DFT results

Q: What does SevenNet-0 (machine-learned potential) give for YNiAl4Ge2 in R-3m?
A: The lowest optical phonon at the zone centre (negative if imaginary) is 66.21 cm⁻¹.

Task: estimate the MACE-MPA-0 (machine-learned potential) result for GePt<sub>2</sub>Sr in P6<sub>3</sub>/mmc.
Answer: lowest optical phonon at the zone centre (negative if imaginary) 34.09 cm⁻¹

Q: What does PET-OMAD-S (machine-learned potential) give for Ag<sub>4</sub>HfMg<sub>5</sub> in P4/mmm?
A: The lowest optical phonon at the zone centre (negative if imaginary) is 48.29 cm⁻¹.

Task: estimate the PBEsol result for SbSiTi in P4/nmm.
Answer: lowest optical phonon at the zone centre (negative if imaginary) 122.0 cm⁻¹

Task: estimate the EAM (force field) result for Ni<sub>2</sub>Ti<sub>3</sub>W in P4/mmm (remark: doubtful: it relaxed to a cell whose proportions differ from the given one's by over 8%).
Answer: lowest optical phonon at the zone centre (negative if imaginary) 103.3 cm⁻¹

Task: estimate the PET-OMat-S (machine-learned potential) result for BiSe<sub>3</sub>Sn in P2<sub>1</sub>/m.
Answer: lowest optical phonon at the zone centre (negative if imaginary) 38.54 cm⁻¹

Q: What does EAM (force field) give for CoCuPt<sub>2</sub> in I4/mmm?
A: The lowest optical phonon at the zone centre (negative if imaginary) is 96.51 cm⁻¹.

Q: What does PBEsol give for Cd<sub>2</sub>HgS<sub>2</sub>Te in Imm2?
A: The lowest optical phonon at the zone centre (negative if imaginary) is 29.04 cm⁻¹.

Q: What does PBEsol give for GeLa<sub>3</sub>Pt<sub>3</sub> in P-1 (remark: doubtful: it relaxed to a cell whose proportions differ from the given one's by over 8%)?
A: The lowest optical phonon at the zone centre (negative if imaginary) is 32.50 cm⁻¹.

Q: What does PET-MAD-S 1.6 (machine-learned potential) give for HfIrIn in P-62m?
A: The lowest optical phonon at the zone centre (negative if imaginary) is 86.42 cm⁻¹.

Task: estimate the PBEsol result for AgGa<sub>2</sub>Pd<sub>2</sub>Sc in P-3m1.
Answer: lowest optical phonon at the zone centre (negative if imaginary) 62.08 cm⁻¹

Q: What does PET-OMAD-S (machine-learned potential) give for ordered In<sub>0.5</sub>Al<sub>0.5</sub>P<sub>0.5</sub>Sb<sub>0.5</sub> in P2<sub>1</sub>/m?
A: The lowest optical phonon at the zone centre (negative if imaginary) is 22.23 cm⁻¹.

Task: estimate the WC result for ordered Mg<sub>0.2</sub>Cd<sub>0.4</sub>Hg<sub>0.4</sub>Se in I-4m2.
Answer: lowest optical phonon at the zone centre (negative if imaginary) 17.50 cm⁻¹

Q: What does SevenNet-l3i5 (machine-learned potential) give for Rb3O4F in I4/mmm?
A: The lowest optical phonon at the zone centre (negative if imaginary) is 40.66 cm⁻¹.

Q: What does PET-OMat-S (machine-learned potential) give for Au<sub>4</sub>In in I4/m?
A: The lowest optical phonon at the zone centre (negative if imaginary) is 44.30 cm⁻¹.

Q: What does PBEsol give for CsCuSe in Cmcm?
A: The lowest optical phonon at the zone centre (negative if imaginary) is 22.14 cm⁻¹.

Task: estimate the SevenNet-l3i5 (machine-learned potential) result for Ru<sub>4</sub>V<sub>5</sub>W in P4/mmm.
Answer: lowest optical phonon at the zone centre (negative if imaginary) -61.18 cm⁻¹

Task: estimate the EAM (force field) result for Fe2Pt4Ni3 in C2/m.
Answer: lowest optical phonon at the zone centre (negative if imaginary) 62.53 cm⁻¹

Task: estimate the MACE-MPA-0 (machine-learned potential) result for Ba3FeSb2O6 in P-3m1 (remark: not the ground state).
Answer: lowest optical phonon at the zone centre (negative if imaginary) -73.74 cm⁻¹

Task: estimate the PET-OMat-S (machine-learned potential) result for NiPd<sub>5</sub> in P4/mmm.
Answer: lowest optical phonon at the zone centre (negative if imaginary) 72.05 cm⁻¹

Q: What does PBEsol give for K3In2Br5 in I4/mmm?
A: The lowest optical phonon at the zone centre (negative if imaginary) is 14.71 cm⁻¹.

Q: What does PBEsol give for As<sub>2</sub>AuIn in C2/m?
A: The lowest optical phonon at the zone centre (negative if imaginary) is 51.52 cm⁻¹.

Q: What does PET-OMat-S (machine-learned potential) give for LaY4Al2 in R-3m?
A: The lowest optical phonon at the zone centre (negative if imaginary) is 68.28 cm⁻¹.

Task: estimate the r²SCAN result for Ca<sub>3</sub>Ga<sub>4</sub>Mg<sub>2</sub> in C2/m.
Answer: lowest optical phonon at the zone centre (negative if imaginary) 61.48 cm⁻¹

Q: What does EAM (force field) give for AlCo<sub>2</sub>Ti<sub>3</sub> in P4/mmm?
A: The lowest optical phonon at the zone centre (negative if imaginary) is 94.94 cm⁻¹.

Task: estimate the MACE-MPA-0 (machine-learned potential) result for ordered Mg<sub>0.5</sub>Zn<sub>0.5</sub>La in P4/mmm.
Answer: lowest optical phonon at the zone centre (negative if imaginary) 72.62 cm⁻¹

Task: estimate the MACE-MPA-0 (machine-learned potential) result for ScPtNiGa in P-6m2.
Answer: lowest optical phonon at the zone centre (negative if imaginary) 63.43 cm⁻¹

Q: What does MEAM (force field) give for Fe3Co3Ni in R3m?
A: The lowest optical phonon at the zone centre (negative if imaginary) is 55.80 cm⁻¹.

Q: What does PBEsol give for Al<sub>3</sub>Ir<sub>2</sub>La in Cmcm?
A: The lowest optical phonon at the zone centre (negative if imaginary) is 70.73 cm⁻¹.

Task: estimate the PET-OMat-S (machine-learned potential) result for AgAuSr in Pnma.
Answer: lowest optical phonon at the zone centre (negative if imaginary) 31.42 cm⁻¹

Q: What does PBEsol give for Cl<sub>6</sub>CsHgTl in P312?
A: The lowest optical phonon at the zone centre (negative if imaginary) is 32.06 cm⁻¹.

Q: What does vdW-DF2 give for Mg2PtSn in P4/mmm?
A: The lowest optical phonon at the zone centre (negative if imaginary) is 25.50 cm⁻¹.